Formula; Symmetry; Theory; Remark; Net magnetic moment [μB per atom]; experiment
AlGaP2; Pmn21, No. 31; r2SCANh; -; 0.00; -
GeNb3S6; P63/mcm; DFT-PBE; -; 0.00; -
AlTlF4; P4/mmm, No. 123; r2SCAN+rVV10; -; 0.00; -
Co3NiBeB3; Pmc21; DFT-PBEsol; -; 0.00; -
Tl2AgTaS4; Cm; r2SCAN+rVV10; -; 0.00; -
SrYb4Si5O17; P21/m; DFT (r2SCAN); the magnetic order is undecided; 0.00; -
C5H11N; P21/c; r2SCAN+rVV10; -; 0.00; -
Cu4I3Br; P-43m; r2SCAN+rVV10; -; 0.00; -
CrSrF4; P4/mmm, No. 123; r2SCAN+U; -; 0.00; -
PtNiFe2; P4/mmm, No. 123; DFT (r2SCAN); -; 1.78; -
Ru2KGe2; I4/mmm, No. 139; DFT (r2SCAN); -; 0.00; -
RbLiI2; I-42d; r2SCAN+rVV10; -; 0.00; -
L21 GaMnNi2; -; DFT-PBE; -; 1.03; saturation moment per atom = 1.04 μB (L21, spontaneous magnetisation at 4.2 or 5 K)
FeSi2O6H; P-1, No. 2; r2SCAN+U; -; 0.00; -
GdPdPt4; F-43m; DFT (r2SCAN); -; 1.19; -
AuOBr; Cmme, No. 67; r2SCAN+D4; -; 0.00; -
AgNaCs2F6; Fm-3m, No. 225; DFT (r2SCAN); -; 0.00; -
TiLaI6; R3, No. 146; r2SCAN+rVV10; the magnetic order is undecided; 0.12; -
LiVI3; R3c; DFT-PBE; -; 0.60; -
TlLuZr3S8; R-3m; r2SCAN+rVV10; -; 0.00; -
W3Te2Br2; R3, No. 146; r2SCAN+D4; -; 0.00; -
FeMnCuO4; Imma, No. 74; r2SCAN+U; -; 0.29; -
RbBaLuF6; P-6; hybrid DFT (HSE06); -; 0.00; -
Hf2GeO2; P-3m1; DFT (r2SCAN); -; 0.00; -